| Formula | System | Theory | Remark | Result | observed |
|---|---|---|---|---|---|
| Mg/BP(001) Schottky junction | - | r2SCAN with HSE06 band edges | this method failed a lab check: a barrier's change between two contacts on one III–V crystal; this method failed a lab check: a barrier's change between two nitrides or other such compounds on Si or Ge | electron barrier 0.65 eV; hole barrier 1.30 eV | - |
| I41/amd Mo2N(100) on Fdd2 Au2O3(110) | - | r2SCAN+rVV10 with HSE06 band edges | this method failed a lab check: a barrier's change between two metals on one substrate | electron barrier 1.32 eV; hole barrier 1.18 eV | - |
| interfacial O interstitial, PtSi(110) on Si(111) | 1.3·10¹⁴ at./cm² | DFT-r2SCAN | another sort of site lies lower; a lone dopant may differ; an idealized interface; this method failed its lab check | segregation energy (from the interior of Si) -1.06 eV; segregation energy (from the interior of PtSi) -2.97 eV; partition energy (inside PtSi less inside Si) 1.91 eV; shift of the electron barrier (doped less clean) -0.06 eV | - |
| P6222 NbSi2(0001) on Fm-3m GeTe(111) | - | r2SCAN+rVV10 | - | shortest distance across 2.35 Å; interface dipole -0.53 eV | - |
| Zr3Si2/Si(001) Schottky junction, with interfacial Ga | - | DFT-r2SCAN | - | interface energy 0.83 J/m² | - |
| Nb(110) bonded to Ti-terminated Ti2AlC(0001) (211 MAX structure) | - | r2SCAN+rVV10 | - | work of separation 4.54 J/m²; work of adhesion (at most twice the metal's surface energy) 4.54 J/m²; contact angle 34 degrees; spacing 2.50 Å | - |
| YGe/4H-SiC(000-1) Schottky junction | - | r2SCAN with HSE06 band edges | this method failed its lab check | electron barrier 2.37 eV; hole barrier 0.76 eV | - |
| TiRe on c-BN(110) | - | DFT-r2SCAN | - | interface energy 3.14 J/m² | - |
| InP(110)/TiO2(110) [P42/mnm] stack | - | r2SCAN+rVV10 | - | work of separation 0.45 J/m²; shortest distance across 1.61 Å; interface dipole -0.88 eV | - |
| Ni(111) bonded to SiO2(100) (rutile structure) | - | r2SCAN+rVV10 with HSE06 band edges | - | electron barrier 3.61 eV | Ni on SiO2 (amorphous): Schottky barrier for electrons 3.7 eV (film, zero oxide field, internal photoemission) |
| P21/c ZrO2(110) on Fm-3m Ir(100) | - | r2SCAN+rVV10 | this method missed its lab check | static permittivity of the film's bulk crystal along the normal 21.6; electronic permittivity of the film's bulk crystal along the normal 5.01 | - |
| Cu3Al(100)/MgB4(100) stack | - | r2SCAN+rVV10 | - | shortest distance across 2.14 Å; interface dipole 1.33 eV | - |